Calculations on HfW₂TiO₈(100) (Imm2) (film 10.1 angstroms in thickness) with HSE06 yield a calculated energy gap of 0.00 eV. Calculations on a (100) film of SrCa₂Zn₂ (slab thickness of about 9 Å, indexed in the ordered cell, Ca atoms nearest the surface replaced with Mg) with PBEsol yield a calculated energy gap of 0.00 eV. With r2SCAN, we obtain for MgZrPtAg (F-43m) a calculated energy gap of 0.00 eV. With r²SCAN+SOC, we obtain for ZrTi₃PdAu (I4/mmm) a calculated energy gap of 0.00 eV. With PBE0, we obtain for NaLiWO4 (R3) a calculated energy gap of 7.30 eV. With r2SCAN, we obtain for Ga₂AlP₂Sb(010) (Cm) (film 8.0 angstroms in thickness) a calculated energy gap of 1.32 eV. Calculations on Hf₂TaNbN₂ (P4mm) with PBEsol yield a calculated energy gap of 0.00 eV. Calculations on Co₄Ru₂NiPdCu₆ (Amm2) with r2SCAN yield a calculated energy gap of 0.00 eV. With r²SCAN+SOC, we obtain for LaPt₂Ga (P6₃/mmc) a calculated energy gap of 0.00 eV. With HISS, we obtain for Li3SbNi2O6 (C2/m) a calculated energy gap of 5.58 eV. With HSE03, we obtain for MgCoO₃(0001) (R-3) (film 18.0 angstroms in thickness) a calculated energy gap of 1.13 eV. Calculations on BaSr₅Ti₄O₁₄ (Cmmm) with PBEsol yield a calculated energy gap of 1.89 eV.